Computed values

With DFT (PBEsol), we obtain for Mo3 Ta5 in Cmmm a volume of 16.7 Å³ per atom.

With DFT (PBEsol), we obtain for Na2TlBiI6 in R3 a calculated band gap Eg of 2.04 eV.

With mBEEF, we obtain for Ba1 H1 Li1 Se1 in P4/nmm (remark: doubtful) a directionally averaged hole effective mass (harmonic mean) of 1.104 m0.

Calculations on rock-salt indium(III) phosphide (biaxially strained by -0.5% in the (110) plane) with SCAN yield a N(E) within ~0.2 eV of EF of 0.503 states/eV per atom and a mean carrier speed at the Fermi energy of 7.260 10⁵ m/s.